Simulation summary

gas-phase dissociative electron attachment e⁻ + SnF4(NMe3) → SnF3(NMe3) + F⁻ by B2GP-PLYP-D3(BJ)//ωB97X-D3(BJ) (remark: not checked against measurements) -> thermochemical threshold energy at 0 K 1.43 eV